Simulation summary

According to PBEsol, the (11-20) surface of CoCu2 (space group P-6m2) (3.7 Å film) (remark: doubtful) has a spin polarisation near the Fermi level of -62.19 %.
According to PBEsol+D3(BJ), In3CuAl3Ge2 (space group P-62m) has a bulk modulus of 79 GPa.
At the PBEsol level, Ti<sub>2</sub>Pt<sub>9</sub>Pd (space group P4/mmm, no. 123) shows a density of states within about 0.4 eV of the Fermi level of 0.765 states/eV per atom.
According to HSE06, Fe<sub>6</sub>Co<sub>4</sub>PtNi (space group P4mm, no. 99) has a density of states within about 0.4 eV of the Fermi level of 0.196 states/eV per atom, a spin polarisation near the Fermi level of 9.35 % and a largest spin moment on one atom of 3.523 μB.
At the PBEsol level, a (100)-oriented surface of GdPt<sub>2</sub>Si<sub>2</sub> (space group P4/nmm, no. 129) (8.3 Å film) shows a calculated band gap of 0.00 eV.
According to vdW-DF2, the (100) surface of Ru4Ir4Co (space group I4/mmm) (8.0 Å film) (remark: doubtful) has a work function of 5.07 eV.
According to N12, the (010) surface of SrZn2F6 (space group C2/m) (8.0 Å film) has an electron affinity of 2.62 eV.
At the r2SCAN level, a (100)-oriented surface of MgIrZn<sub>2</sub> (space group I-4m2, no. 119) (3.8 Å film) shows a work function of 3.60 eV.